Computed values

| formula | symmetry | theory | result | measured |
|---|---|---|---|---|
| Sr2Fe3CuAs4 | P42/mcm | r2SCAN meta-GGA | ρ 5.86 g/cc; energy above the lowest-energy combination of other phases 4 meV per atom; cohesive energy (E_coh) 3.94 eV atom⁻¹; DOS(EF) 0.07 per eV per atom | - |
| TiTaPb intermetallic | #129 | r2SCAN meta-GGA | ρ 10.97 g/cc; energy above the lowest-energy combination of other phases 125 meV per atom; cohesive energy (E_coh) 5.08 eV atom⁻¹; DOS(EF) 1.01 per eV per atom | - |
| Mn₃Pt₄Al intermetallic | #123 | r2SCAN meta-GGA | ρ 13.76 g/cc; energy above the lowest-energy combination of other phases 22 meV per atom; cohesive energy (E_coh) 5.33 eV atom⁻¹; DOS(EF) 0.22 per eV per atom | - |
| Mg3BeGa8Te16 | P-4 | r2SCAN meta-GGA | ρ 5.02 g/cc; energy above the lowest-energy combination of other phases 10 meV per atom; cohesive energy (E_coh) 2.97 eV atom⁻¹ | - |
| La2SnS5 | Pbam | r2SCAN+rVV10 | ρ 5.14 g/cc; energy above the lowest-energy combination of other phases -30 meV per atom; cohesive energy (E_coh) 5.22 eV atom⁻¹ | - |
| ZrTaSi₃S | #63 | r2SCAN meta-GGA | ρ 6.73 g/cc; energy above the lowest-energy combination of other phases 108 meV per atom; cohesive energy (E_coh) 5.90 eV atom⁻¹; DOS(EF) 0.25 per eV per atom | - |
| zinc scandium nitride Zn₆Sc₅N₉ | #166 | r2SCAN meta-GGA | ρ 5.38 g/cc; energy above the lowest-energy combination of other phases 23 meV per atom; cohesive energy (E_coh) 4.68 eV atom⁻¹ | - |
| vanadium cadmium carbide V₃Cd₄C₂ | #166 | r2SCAN meta-GGA | ρ 7.90 g/cc; energy above the lowest-energy combination of other phases 32 meV per atom; cohesive energy (E_coh) 4.03 eV atom⁻¹; DOS(EF) 0.50 per eV per atom | - |
| barium indium nitride Ba₃InN | #221 | r2SCAN meta-GGA | ρ 5.12 g/cc; energy above the lowest-energy combination of other phases 86 meV per atom; cohesive energy (E_coh) 3.18 eV atom⁻¹; DOS(EF) 0.67 per eV per atom | - |
| potassium lithium copper arsenide K₄LiCuAs₂ | #12 | r2SCAN meta-GGA | ρ 2.71 g/cc; energy above the lowest-energy combination of other phases -6 meV per atom; cohesive energy (E_coh) 2.36 eV atom⁻¹ | - |
| HfTiZn3Ga2Ge | Pmmm | r2SCAN meta-GGA | ρ 8.50 g/cc; energy above the lowest-energy combination of other phases 39 meV per atom; cohesive energy (E_coh) 3.49 eV atom⁻¹; DOS(EF) 0.29 per eV per atom | - |
| Mg₃Co₆IrZnP₆ | #166 | r2SCAN meta-GGA | ρ 6.95 g/cc; energy above the lowest-energy combination of other phases 46 meV per atom; cohesive energy (E_coh) 4.22 eV atom⁻¹; DOS(EF) 0.33 per eV per atom | - |
| mercury telluride HgTe | #136 | r2SCAN+rVV10 | ρ 7.43 g/cc; energy above the lowest-energy combination of other phases 57 meV per atom; cohesive energy (E_coh) 1.73 eV atom⁻¹; DOS(EF) 0.00 per eV per atom | HgTe (F-43m): cohesive energy = 295 kJ/mol (heats of formation); HgTe (zincblende, F-43m): density = 8.21 g/cm³ |
| tantalum tungsten boride Ta₂WB₂ | #127 | r2SCAN meta-GGA | ρ 15.49 g/cc; energy above the lowest-energy combination of other phases -24 meV per atom; cohesive energy (E_coh) 7.98 eV atom⁻¹; DOS(EF) 0.19 per eV per atom | - |
| YAsTe | #129 | r2SCAN meta-GGA | ρ 6.39 g/cc; energy above the lowest-energy combination of other phases 50 meV per atom; cohesive energy (E_coh) 4.40 eV atom⁻¹; DOS(EF) 0.33 per eV per atom | - |
| cesium calcium arsenide Cs₅Ca₂As₂ | #139 | r2SCAN+rVV10 | ρ 2.96 g/cc; cohesive energy (E_coh) 2.28 eV atom⁻¹; DOS(EF) 0.42 per eV per atom | - |